Computed values

[HSE06 hybrid DFT] rutile TiO2 [P42/mnm], vacancy of O, charge +1, spin 1/2, about Cs symmetry, nucleus: Ti with 6 O at 1.87 to 2.02 Å, 2.82 Å from the atom with the most spin (remark: not checked against measurements; the defect's images may have set the spin's place; its structure isn't quite that of the measured centre): nuclear quadrupole coupling constant C_Q of ⁴⁷Ti = 24.1 MHz, EFG asymmetry parameter η = 0.20